Computed values

hybrid DFT (HSE06) run on AlTeS (space group No. 63), under 4.5 GPa pressure (remark: without LO-TO splitting) finished: highest optical phonon frequency at Γ = 389 cm-1
SevenNet-0 (machine-learned potential) run on ZnIrNb₂ (space group No. 123) (remark: doubtful: it relaxed to a cell whose proportions differ from the given one's by over 8%; without LO-TO splitting) finished: highest optical phonon frequency at Γ = 130 cm-1
GAM run on HfZrC (space group P3m1) (remark: without LO-TO splitting) finished: highest optical phonon frequency at Γ = 521 cm-1
vdW-DF-C09 run on PbHgCu₂S₄ (space group No. 121) (remark: without LO-TO splitting) finished: highest optical phonon frequency at Γ = 298 cm-1
DFT (PBEsol) run on NaAsS2 (space group C2/c) (remark: without LO-TO splitting) finished: highest optical phonon frequency at Γ = 353 cm-1
DFT (r2SCAN) run on PbCo₂Ge₂ (space group No. 164) (remark: without LO-TO splitting) finished: highest optical phonon frequency at Γ = 317 cm-1
DFT (PBEsol) run on Na₂SICl₃Br₂ (space group No. 42) (remark: without LO-TO splitting) finished: highest optical phonon frequency at Γ = 336 cm-1
DFT (PBEsol) run on Ti₃HfN₂ (space group No. 38) (remark: without LO-TO splitting) finished: highest optical phonon frequency at Γ = 631 cm-1
PET-OMat-S (machine-learned potential) run on Ti2ZrRh (space group P4/mmm) (remark: without LO-TO splitting) finished: highest optical phonon frequency at Γ = 241 cm-1
DFT (r2SCAN) run on Sc4La3BiO12 (space group P1) (remark: without LO-TO splitting) finished: highest optical phonon frequency at Γ = 694 cm-1
PET-OMAD-S (machine-learned potential) run on hcp Li (space group P63/mmc) (remark: without LO-TO splitting) finished: highest optical phonon frequency at Γ = 326 cm-1
hybrid DFT (HSE06) run on Au₂ScHgSi₂ (space group No. 187), +1.5% (0001) biaxial strain (remark: without LO-TO splitting) finished: highest optical phonon frequency at Γ = 311 cm-1
PET-MAD-S 1.6 (machine-learned potential) run on Al₃Ag₂Sr (space group No. 191), at the lattice parameters of SrPd₂Al₃ (remark: without LO-TO splitting) finished: highest optical phonon frequency at Γ = 353 cm-1
r2SCAN+rVV10 run on Bi₄SnSe₇ (space group No. 164), at the lattice parameters of SnBi₄S₇ (remark: without LO-TO splitting) finished: highest optical phonon frequency at Γ = 199 cm-1
DFT (PBEsol) run on PbMg₂SiSb₄ (space group No. 82), +1.6% (001) biaxial strain (remark: without LO-TO splitting) finished: highest optical phonon frequency at Γ = 324 cm-1
r2SCAN+rVV10 run on Hf₂TeSe₄S₂ (space group No. 5) (remark: without LO-TO splitting) finished: highest optical phonon frequency at Γ = 290 cm-1